We ran PBEsol on PtNiSi in F-43m and found that its compression modulus is 209 GPa.